Calculated properties

4H-SiC (P63mc), In on C's site, 4H polytype, hexagonal (h) C site, charge -1, no free-carrier scattering, averaged over directions; r²SCAN + T-matrix and Boltzmann transport (remark: this method missed its lab check on dopants that give free carriers; the defect's scattering is probably a little low; rough, as it's largely extrapolated to long waves); lattice thermal conductivity κ_L (300 K, 1e21 defects/cm³) 45.1 W/m-K